When monoclinic Hg2P2Se6 (space group C2/c) is calculated with r2SCAN+rVV10, the density is 5.72 g/cm³, the energy above competing phases is 26 meV/atom and the cohesive energy is 2.63 eV/atom. Measurements on Hg2P2Se6 (monoclinic, C2/c) find a density of 6.05 g/cm³ (directly measured, not X-ray).
When hexagonal F4RbV (space group P-62m) is calculated with r2SCAN+U, the density is 3.61 g/cm³ and the energy above competing phases is 20 meV/atom.
When orthorhombic Cs2CuSe4Ta (space group Fddd) is calculated with r2SCAN+rVV10, the density is 5.20 g/cm³, the energy above competing phases is -15 meV/atom and the cohesive energy is 4.26 eV/atom.
When triclinic CuF6V (space group P-1) is calculated with r²SCAN, the density is 3.93 g/cm³, the energy above competing phases is -27 meV/atom and the cohesive energy is 4.36 eV/atom.
When Ti24CuC9N12 (space group P-3m1) (no spin) is calculated with r²SCAN, the density is 5.19 g/cm³, the cohesive energy is 6.67 eV/atom and the states at Fermi level is 0.342 per eV per atom.
We ran GGA-PBEsol on trigonal BaC3O6Zr6 (space group P-31m) and found that its density is 5.54 g/cm³, its energy above competing phases is 92 meV/atom and its states at Fermi level is 0.18 per eV per atom.
We ran r²SCAN on trigonal As2HfMn (space group P3m1) and found that its density is 7.24 g/cm³, its energy above competing phases is 146 meV/atom and its cohesive energy is 4.54 eV/atom.
We ran r2SCAN+U on triclinic Ba15BiCu8O48W8 (space group P1) and found that its density is 7.67 g/cm³, its energy above competing phases is 23 meV/atom and its states at Fermi level is 0.08 per eV per atom.
When cubic HfNb2O7 (space group Pa-3) is calculated with r²SCAN, the density is 4.07 g/cm³, the energy above competing phases is 86 meV/atom and the cohesive energy is 6.99 eV/atom.
We ran r²SCAN on Zr23Al8 (space group P4/mmm) (no spin) and found that its density is 5.81 g/cm³, its cohesive energy is 5.40 eV/atom and its states at Fermi level is 0.839 per eV per atom.
We ran r²SCAN on BiAsO3 (space group P21/c) and found that its density is 6.50 g/cm³, its energy above competing phases is 29 meV/atom and its cohesive energy is 4.05 eV/atom.
When tetragonal CaCo3HfMgNaSi3 (space group P4/nmm) is calculated with r2SCAN+rVV10, the density is 4.92 g/cm³, the energy above competing phases is 58 meV/atom, the cohesive energy is 4.60 eV/atom and the states at Fermi level is 0.45 per eV per atom.
We ran r2SCAN+U on monoclinic Ca6NaO8 (space group P2_1/c) and found that its density is 3.21 g/cm³ and its energy above competing phases is 26 meV/atom.
When monoclinic CuNbO3 (space group C2/m) is calculated with r²SCAN, the density is 4.71 g/cm³, the energy above competing phases is 49 meV/atom and the cohesive energy is 5.90 eV/atom.
When rhombohedral HfN2Sn (space group R-3m) is calculated with r²SCAN, the density is 9.09 g/cm³, the cohesive energy is 5.67 eV/atom and the states at Fermi level is 0.079 per eV per atom.
We ran r²SCAN on Rb2ZrTe3 (space group P21/c) and found that its density is 4.48 g/cm³, its energy above competing phases is -18 meV/atom and its cohesive energy is 3.56 eV/atom.
When SrSmCdPSe2 (space group Pnma) (no spin) is calculated with r2SCAN+rVV10, the density is 5.71 g/cm³.
When hexagonal K2Nb6P3S6 (space group P-62m) is calculated with r²SCAN, the density is 4.59 g/cm³, the energy above competing phases is 9 meV/atom, the cohesive energy is 5.33 eV/atom and the states at Fermi level is 0.17 per eV per atom.
When tetragonal AlPd5Te2 (space group I4/mmm) is calculated with r²SCAN, the density is 8.87 g/cm³, the energy above competing phases is 190 meV/atom, the cohesive energy is 3.95 eV/atom and the states at Fermi level is 0.52 per eV per atom.
When Co4SbTe7 (space group P3m1) is calculated with r2SCAN+rVV10, the density is 7.79 g/cm³, the energy above competing phases is 63 meV/atom, the cohesive energy is 3.49 eV/atom and the states at Fermi level is 0.47 per eV per atom.
We ran r2SCAN+rVV10 on monoclinic C9GaRbTe2 (space group P2_1/c) and found that its density is 3.50 g/cm³, its energy above competing phases is 42 meV/atom, its cohesive energy is 6.24 eV/atom and its states at Fermi level is 0.01 per eV per atom.
When Na2C4H (space group Pmmm) (no spin) is calculated with r2SCAN+rVV10, the density is 1.40 g/cm³, the cohesive energy is 5.04 eV/atom and the states at Fermi level is 0.23 per eV per atom.
When rhombohedral B12Hf5 (space group R-3m) is calculated with r²SCAN, the density is 9.67 g/cm³, the cohesive energy is 7.03 eV/atom and the states at Fermi level is 0.256 per eV per atom.
We ran r²SCAN on rhombohedral Au5C4Ta6 (space group R-3m) and found that its density is 16.30 g/cm³, its energy above competing phases is 11 meV/atom, its cohesive energy is 6.82 eV/atom and its states at Fermi level is 0.44 per eV per atom.
We ran r²SCAN on tetragonal Be5O4Te (space group P-42_1m) and found that its density is 3.74 g/cm³ and its cohesive energy is 5.55 eV/atom.
We ran r2SCAN+U on triclinic O9P2SiV (space group P-1) and found that its density is 2.62 g/cm³ and its energy above competing phases is 43 meV/atom.
We ran r²SCAN on TiNb2Co2NiSi3 (space group Pnma) and found that its density is 6.96 g/cm³, its cohesive energy is 5.82 eV/atom and its states at Fermi level is 0.282 per eV per atom.
When monoclinic Ca2DyO6Ta (space group Pc) is calculated with r²SCAN, the density is 6.64 g/cm³ and the energy above competing phases is 13 meV/atom.
When Sr5In2Al3Sn (space group P-6m2) is calculated with r²SCAN, the density is 4.37 g/cm³, the energy above competing phases is 17 meV/atom, the cohesive energy is 3.02 eV/atom and the states at Fermi level is 0.38 per eV per atom.
We ran BEEF-vdW on KW7N12 (space group P-31m) and found that its density is 9.27 g/cm³, its energy above competing phases is 180 meV/atom and its states at Fermi level is 0.51 per eV per atom.
We ran r²SCAN on triclinic Cu2O9Ti4 (space group P-1) (NM calculation) and found that its density is 4.11 g/cm³ and its cohesive energy is 6.18 eV/atom.
We ran r2SCAN+rVV10 on BiS2 (space group P21/m) and found that its density is 6.13 g/cm³, its energy above competing phases is 37 meV/atom and its cohesive energy is 3.24 eV/atom.